Simulation summary

With r2SCAN, we obtain for an In atom (bonded to 5 O; 3.73 Å from the defect) at interstitial H (charge -1; as a hydroxyl; nearest metals Zn at 2.4 Å, Ga at 2.4 Å, Zn at 2.5 Å, In at 2.7 Å and In at 2.8 Å) in amorphous InGaZnO4 (remark: not checked against measurements; a learned potential made the glass; metals trap two of the electrons, and in HSE06 such forms are almost never as stable as charge +1; without the cell's charged background, about 0.2 eV higher per unit of positive charge; with the core hole its sign may differ) an initial-state In 1s core-level binding energy shift relative to the In average in the defect-free film of 0.34 eV and an In 1s binding energy shift without final-state effects, relative to the same atom in the absence of the defect of 0.04 eV.
Calculations on an inhibitor layer of (diethylamino)trimethylsilane (bound by SiMe3(NEt2) + H* → SiC3H9* + C4H11N) on amorphous SiO2 with 4.1 OH/nm² (1.45 nm² slab cell, inhibitor loading 0.7 molecules/nm²) with r2SCAN+rVV10 (remark: one patch of a glass that a learned potential made; the slab has a lower form) yield an energy of the highest occupied electronic state of the slab with respect to the vacuum level of -7.62 eV and a lowest unoccupied level of the slab relative to vacuum of -1.82 eV.
With rev-vdW-DF2, we obtain for CHICO adsorbed on Ru(0001) (remark: this method missed its lab check; some starts fell apart, so it may be short-lived) a surface binding energy of the adsorbate, Eb (negative if bound) of -3.32 eV and a formation energy with H2O(g), CH4(g), HI(g) and H2(g) as reference species of 1.29 eV.
Calculations on P42/nmc-phase Hf0.5Zr0.5O2 whose cation sites are 3.12% Mg and whose O sites are 1.56% vacant, the vacancies compensating the dopant (in-plane lattice fixed to the polar phase's (001) plane at 0% biaxial strain, most stable orientation of this phase, one Zr16Hf15MgO63 special quasirandom structure) with r2SCAN+rVV10 yield a volume per cation of 33.43 Å³ and a (σxx + σyy)/2 with z along the plane normal, tensile positive of 0.9 GPa.
With HSE06 on r2SCAN+rVV10 geometries, we obtain for the AbA-CaC-AbA-BaB stacking polytype of 4-layer WSe2 (registry given bottom first, anions in caps) (remark: not checked against measurements) a valence band maximum at the Γ point with respect to the top-surface vacuum level of -5.278 eV, a VBM weight on layer 1 from the bottom of 9 %, a VBM weight on layer 2 from the bottom of 35 %, a VBM weight on layer 3 from the bottom of 44 %, a VBM weight on layer 4 from the bottom of 13 % and a conduction band edge at a fraction 0.53 of the path from Γ to K with respect to the vacuum level above the slab of -3.600 eV.
Calculations on an orthorhombic (Pca2_1) Hf0.5Zr0.5O2(001) ferroelectric capacitor with Mo(110) electrodes at zero bias (8 cation planes thick, ordered alloy, bcc Mo strained to fit the film, abrupt single-domain model, polarization counted from cubic fluorite, with Y in place of all the outermost cations and 1/2 O removed for each outermost cation at its top interface, polarized toward the top interface, planes counted from the interface that the polarization points away from) with r2SCAN+rVV10 (remark: not checked against measurements) yield an average cation Bader charge in cation layer 1 of 2.43 e, an average cation Bader charge in cation layer 2 of 2.67 e, an average cation Bader charge in cation layer 3 of 2.67 e, an average cation Bader charge in cation layer 4 of 2.67 e, an average cation Bader charge in cation layer 5 of 2.67 e and an average cation Bader charge in cation layer 6 of 2.67 e.
Calculations on the V_Pt–N complex in platinum dialuminide (PtAl2) (space group Fm-3m) (N coordinated by 4 Al, vacancy formation energy included, N referenced to N2 gas and removed Pt to elemental Pt) with r2SCAN+rVV10 on rescaled r2SCAN geometries (remark: not checked against measurements) yield a solution energy without ZPE correction of 2.22 eV and a solution energy with zero-point vibrational energy (ZPVE) evaluated at the r2SCAN level of 2.22 eV.
With r2SCAN+rVV10//rev-vdW-DF2, we obtain for CH4* -> CH3* + H* on δ-Ni2Si(100) with Ni termination, in the b < a < c setting (remark: not checked against measurements) a ΔE of reaction with adsorbates at infinite separation of 0.22 eV.
Calculations on ZrO2 (Pca2₁) doped with Ce at 6.25% of the cation sublattice (film orientation (111), -1% biaxial strain, Zr30Ce2O64 simulation cell, one quasi-random structure) with r2SCAN (remark: not checked against measurements) yield a unit-cell dimension a of 5.277 Å, a lattice constant b of 5.085 Å and a cell length c of 5.114 Å.
With PBEsol, we obtain for single-layer GeSe with the SnS-type structure (ε_armchair = -2%, zigzag axis fixed, relaxed from a polar configuration) (remark: not checked against measurements) an armchair-direction 2D stress (positive in tension) of -0.75 N/m and a zigzag-direction 2D stress (positive in tension) of -0.52 N/m.
Calculations on the aqueous cleavage of the Si-O bond of SiH2(OSiH3)-OSiH3 (a cluster model of hydrogen silsesquioxane) by acid hydrolysis with H3O⁺ (explicit solvation by 3 further H2O, 1 mol dm⁻³ etchant, by an associative mechanism) with r2SCAN-D4/SMD//B3LYP-D4 (remark: this method missed its lab check; the change with temperature is unreliable; probably too high, as the hydronium must stay beside the bond) yield a per-bond log10 TST rate (rate in s⁻¹) for 1 M etchant at T = 80 °C of -0.2 and a per-bond log10 TST rate (rate in s⁻¹) for 1 M etchant at T = 160 °C of 0.4.
With r2SCAN+rVV10//rev-vdW-DF2, we obtain for the reaction WH2(Cp)* → WH(Cp)* + H* on W(110) (remark: the same calculation in rev-vdW-DF2 missed its lab check) an Ea from the adsorbed reactant of 0.21 eV.
With r2SCAN with semicore states, we obtain for an O atom (bonded to 3 In and 1 Zn at 2.01 to 2.20 Å) in amorphous multicomponent oxide with In, Ga and Zn cations in a mole ratio of 2:1:2 (non-defective cell, melt-quench realization 3) (remark: such values missed their lab check; a learned potential made the glass; the sign means little, as η is near 1) a ¹⁷O quadrupole coupling C_Q (eQV_zz/h) of -1.43 MHz.
With LAK on r2SCAN geometries, we obtain for a Zn atom (bonded to 4 O; 3.03 Å from the defect) at an O vacancy holding two H (charge +2; as one H on metal and a hydroxyl; the missing O was bonded to 2 In and 2 Zn; nearest metals Zn at 1.8 Å, In at 2.1 Å, In at 2.4 Å, Zn at 3.0 Å and Ga at 3.4 Å) in amorphous multicomponent oxide with In, Ga and Zn cations in a mole ratio of 1:1:2 (remark: such values missed their lab check; a learned potential made the glass) a ⁶⁷Zn quadrupole coupling constant (C_Q) of 31.7 MHz.
Calculations on the reaction Ru(PhEt)(Et-chd) → C16H21Ru* + H* (by C-H scission; Ru(PhEt)(Et-chd) = (1-ethyl-1,4-cyclohexadiene)(ethylbenzene)ruthenium) on Cu2O(100) with 5.6 bridging OH per nm² (a model of copper's native oxide) (1.43 nm² cell, gas at 10 Pa) with transition-state theory on optB88-vdW//r2SCAN+rVV10 (remark: r2SCAN+rVV10 missed its lab check on sticking probabilities; a lower path may exist; crowded by its periodic images; with estimated vibrations) yield a lg(k/s⁻¹) for the reaction starting from the adsorbed state, 250 °C of -2.7.
With PBE0-D3(BJ) on r2SCAN+rVV10 geometries, we obtain for the reaction Si-N + H2O → Si-OH + H-N of one molecule with one Si-N bond in hydrogenated amorphous silicon carbonitride (SiCN:H) with 39% H (modelled as Si36N22C28H54) (at one 1.77 Å bond picked for a low transition state, with the attacked Si bonded to 2 N and 2 C, and the leaving N to 1 H and 2 Si at angles of 116° and 118° to the bond) (remark: not checked against measurements; the glass is a bond-switching model) an energy of the molecular precursor state relative to the gas-phase molecule plus the empty glass of -0.41 eV.
Calculations on N_Sb at the (110) APB in gallium antimonide (GaSb) (space group F-43m) (net charge 0 e) with r2SCAN (VASP) (remark: not checked against measurements) yield an E_seg at the site nearest the fault plane, negative for binding of 0.327 eV and an E_seg at the most stable site near the fault, negative for binding of -0.065 eV.
Calculations on splitting of chemisorbed PH2 into adsorbed PH and a hydrogen adatom on Si-terminated Mo3Si(110) with rev-vdW-DF2 (remark: not checked against measurements) yield a ΔE of reaction with adsorbates at infinite separation of -0.36 eV.
With r2SCAN, we obtain for a Zn atom (bonded to 4 O and 1 H; to 4 O without the defect; 1.77 Å from the defect) at an O vacancy holding one H (charge -1; as H on metal; the missing O was bonded to 2 Ga and 1 Zn; nearest metals Ga at 1.7 Å, Zn at 1.8 Å, Ga at 2.5 Å, Zn at 3.1 Å and Zn at 3.3 Å) in a-Ga-Zn-O (cation ratio Ga:Zn = 1:5) (remark: such values missed their lab check; a learned potential made the glass; metals trap two of the electrons, and in HSE06 such forms are almost never as stable as charge +1) a ⁶⁷Zn quadrupole coupling constant (C_Q) of 20.5 MHz and an EFG tensor asymmetry of 0.60.
Calculations on the aqueous conversion of [Cu(SO3)(H2O)3] (square pyramidal, doublet, ligand bound by 2 O) to [Cu(SO3)(H2O)2] (square planar, doublet, ligand bound by 2 O) (balanced by liquid water; ligand, in any protonation state: sulfite) with LC-ωPBE-D3(BJ)/SMD//B3LYP-D4 with no outer waters (remark: not checked against measurements) yield a ΔG° at 25 °C of 2.1 kJ/mol.
With r2SCAN, we obtain for substitutional F on the O site in amorphous In-Zn-O (In:Zn = 1:1) (charge -1, as a fluoride ion, with two electrons trapped near it, with F bonded to In at 2.07 Å, In at 2.22 Å) (remark: a learned potential made the glass; in a larger cell the conduction band may take its electrons) a highest harmonic vibrational frequency of the defect atoms (host fixed) of 434 cm⁻¹ and a Bader charge on that F atom of -0.80 e.
Calculations on t-phase ZrO2 (space group P42/nmc) with 6.25 cation% Te (no applied stress, one SQS realization with cell contents Zr30Te2O64) with r2SCAN+rVV10 (remark: not checked against measurements) yield an average high-frequency dielectric constant ε∞ of 5.22.
With r2SCAN with semicore states, we obtain for an O atom (bonded to 2 Ga and 1 Zn at 1.82 to 1.96 Å) in a-Ga-Zn-O (cation ratio Ga:Zn = 5:1) (non-defective cell, melt-quench realization 1) (remark: such values missed their lab check; a learned potential made the glass) a ¹⁷O quadrupole coupling C_Q (eQV_zz/h) of 4.56 MHz.
Calculations on the initial uptake of SiH2I2 after the inhibitor aniline (100 Pa; a full layer wherever it stays) on clean Cu(111) vs. methylated amorphous SiO2 as a proxy for SiOCH, with Si-CH3 and OH densities of 2.8 and 1.4 nm⁻² (p_precursor = 10 Pa) with transition-state theory on optB88-vdW//r2SCAN+rVV10 (no better than guessing on published processes) (remark: r2SCAN+rVV10 missed its lab check on sticking probabilities; first steps on ideal surfaces, not a film's selectivity; one patch of a glass that a learned potential made; the slab may have a lower form; this approach missed its lab check on selectivity; uptake on SiOCH is rough) yield a log10 of the uptake rate ratio of Cu(111) to SiOCH at 250 °C of 8.3, a log10 of the uptake rate ratio of Cu(111) to SiOCH at 400 °C of 7.7 and a log10 of the uptake rate ratio of Cu(111) to SiOCH at 550 °C of 7.3.